vanadium phosphide (VP) (Cmcm, no. 63) by SevenNet-l3i5 (machine-learned potential) (remark: doubtful: it relaxed to a cell whose proportions differ from the given one's by over 8%) → lowest optical phonon at the zone centre (negative if imaginary) 116.8 cm⁻¹
Ir2CdGa intermetallic (P4/mmm, no. 123) by HSE06 → lowest optical phonon at the zone centre (negative if imaginary) 95.97 cm⁻¹
ZnGa2SiN4 (I-42m, no. 121) by r²SCAN → lowest optical phonon at the zone centre (negative if imaginary) 187.5 cm⁻¹, mean electronic relative permittivity 5.122, long-wavelength refractive index (mean over directions) 2.263, birefringence (extraordinary less ordinary index) -0.013
Ag5AuCu2 intermetallic (I4/mmm, no. 139) by PBEsol → lowest optical phonon at the zone centre (negative if imaginary) 43.08 cm⁻¹, resistivity from phonons at 300 K (along c) 3.183 μΩ cm, electrons' mean free path at 300 K 32.56 nm